Q: What does r²SCAN give for a Si dangling bond (backed by three Si, a centre of the Pb family) near the interface of model 2 of the SiO2/Si(110) interface (1.2 Å into the Si from interface 1) (remark: one site in one model; the same calculation in HSE06 failed its lab check)?
A: The energy of the 0/-1 charge transition level above the valence-band maximum of silicon is 0.75 eV.

Task: estimate the HSE result for H interstitial near the Si4O5N2–Si(001) interface (8.2 Å into the Si from interface 2, bonded to 2 Si at charge +1, bonded to 1 Si at charge -1) (remark: one site in one model; this method missed its lab check).
Answer: energy of the +1/-1 charge transition level above the valence-band maximum of silicon 0.83 eV, separation of the Si conduction-band bottom from the +1/-1 charge-state transition level, E_CBM − ε 0.29 eV, defect level (+1/-1) above EV of a-Si4O5N2 3.02 eV and trap depth below the conduction band of amorphous Si4O5N2, +1/-1 transition 2.98 eV

Task: estimate the HSE result for nitrogen vacancy (V_N) in the vicinity of the Si3N4/Si(001) interface (3.2 Å into the amorphous Si3N4 from interface 1, at a site bonded to 3 Si) (remark: one site in one model; a metastable level; this method missed its lab check).
Answer: energy of the +1/0 charge transition level above the valence-band maximum of silicon 0.68 eV, separation of the Si conduction-band bottom from the +1/0 charge-state transition level, E_CBM − ε 0.45 eV, defect level (+1/0) above EV of a-Si3N4 2.12 eV and trap depth below the conduction band of amorphous Si3N4, +1/0 transition 2.33 eV

Q: What does TASK give for a Si dangling bond (backed by three Si) near the interface of La-doped HfO2/SiO2 on Si(001) (0.7 Å into the Si from interface 1, the upper (001) face of Si against SiO2) (remark: one site in one model; the same calculation in HSE06 failed its lab check)?
A: The energy of the 0/-1 charge transition level above the valence-band maximum of silicon is 0.74 eV.